DFT results

compound, case, theory, remark, result
Mo, "vanadium substitutional paired with a monovacancy, in the lowest-energy configuration along its migration path", DFT (PBEsol), a rival form or path lies close; this method missed its lab check, relaxation volume -8.1 Å³
amorphous InGaZnO_x (In/Ga/Zn molar ratio 1/3/6), "O atom (neighbours Ga at 1.87 Å (which has 4 O), Zn at 1.97 Å (4 O), Zn at 1.97 Å (4 O), Zn at 2.25 Å (5 O)), sample 2, generated by quenching, no defect introduced", HSE06 ΔSCF on r2SCAN geometries, not checked against measurements; a learned potential made the glass, O 1s core-level binding energy shift relative to the O average in the defect-free film -0.25 eV